Simulation summary

aluminum arsenide (space group F-43m), strained along the (111) plane normal, no lateral cell relaxation by r²SCAN -> true tensile stress at 1.2% strain 1.81 GPa, true tensile stress at 3% strain 4.36 GPa, true tensile stress at 6% strain 8.14 GPa, true tensile stress at 9% strain 11.2 GPa, true tensile stress at 12% strain 13.4 GPa, true tensile stress at 15% strain 14.6 GPa
magnesium aluminate (space group Fd-3m), spinel, [110] tension, all other stress components relaxed by GGA-PBEsol (remark: past the first instability in r2SCAN) -> true tensile stress at 32.5% strain 30.5 GPa, true tensile stress at 35% strain 30.4 GPa, true tensile stress at 37.5% strain 30.1 GPa, true tensile stress at 40% strain 29.9 GPa, true tensile stress at 42.5% strain 29.4 GPa
silicon carbide (space group P6_3mc), WZ, [10-10] tension, other σij = 0 by RPBE -> true tensile stress at 15% strain 48.0 GPa, true tensile stress at 17.5% strain 49.3 GPa, true tensile stress at 18.8% strain 49.0 GPa, true tensile stress at 20% strain 47.2 GPa
niobium trialuminide (space group I4/mmm), D0₂₂ type, tensile loading along [100] superimposed on 8 GPa hydrostatic pressure held fixed, remaining stresses relaxed, stress and strain referred to the pressurized reference state by r²SCAN (remark: past the first instability in r2SCAN) -> true tensile stress at 15% strain 28.4 GPa, true tensile stress at 16.2% strain 28.0 GPa, true tensile stress at 17.5% strain 2.29 GPa